Simulation summary

Ta hopping along the Rh/TiN coincidence interface (Rh(111) ∥ TiN(111), Ti-terminated) (matched at 16:13 surface cells, rotated by 13.9°, TiN strained by -0.4% and -0.4%) was studied in DFT-PBEsol (remark: the same calculation in r2SCAN missed its lab check; an idealized interface; metastable, as the host can rebuild around the defect), where its E<sub>m</sub> of the Ta–vacancy complex on Rh sites, ∥ [-101] equals 2.01 eV and its E<sub>m</sub> of the Ta–vacancy complex on Rh sites, ∥ [1-21] equals 2.01 eV.